First-principles data

DFT-HSE06 predicts that Cs2LiInCl6 (space group Fm-3m) has a theoretical smallest direct gap of 4.341 eV, a shear modulus (Hill average) of 9.91 GPa, a Young's modulus (Hill average) of 25.76 GPa, an elastic constant C11 of 28.54 GPa, an elastic constant C12 of 17.87 GPa and an elastic constant C44 of 14.99 GPa.

DFT-r2SCAN gives V2AuAl (space group #139) (in the Ta2AuAl lattice) a density of states within about 0.2 eV of the Fermi level of 0.896 states/eV per atom, a mean Fermi velocity of 2.767 10⁵ m/s, a shear modulus (Hill average) of 43.93 GPa, a Young's modulus (Hill average) of 112.1 GPa, an elastic constant C11 of 105.1 GPa and an elastic constant C12 of 81.54 GPa.

SevenNet-0 (machine-learned potential) gives NiZnCl6 (space group #148) (remark: without LO-TO splitting) a highest zone-center phonon of 281 cm⁻¹.

DFT-PBEsol predicts that Na3PSe4 (space group #31) (in the Ag3PSe4 lattice) has a bulk modulus of 32 GPa.

DFT-HSE06 predicts that half-Heusler ThRhSb has an electron effective mass of 0.31 electron masses.

DFT-PBEsol predicts that Cs2TaCl4I2 (space group I4/mmm) has a volume of 33.8 Å³ per atom.

rVV10 predicts that C10H6Br2AgI4N2 (space group #2) has a volume of 18.1 Å³ per atom.

DFT-r2SCAN gives AgCuBi (space group I4/mmm) a lattice constant a of 4.319 Å, a lattice constant c of 12.98 Å, a density of 10.44 g/cm³, a mean distance to the nearest neighbour of 2.740 Å, a shortest distance from Ag to its first shell of neighbours of 2.670 Å and a longest distance from Ag to its first shell of neighbours of 3.138 Å.

SevenNet-l3i5 (machine-learned potential) predicts that RuSbP (space group Pmn21) has a formation energy of -0.42 eV per atom.

DFT-PBEsol gives BaZnGa2Ge (space group C2) a formation energy of -0.40 eV per atom.

DFT-r2SCAN predicts that La2Cu2O5 (space group Pbam) (-1.2% biaxial strain in the (001) plane) has a theoretical band gap of 0.00 eV.

SevenNet-0 (machine-learned potential) predicts that Sr3Zn4Si2 (space group C2/m) (+2.25% biaxial strain in the (001) plane) has a volume of 25.6 Å³ per atom.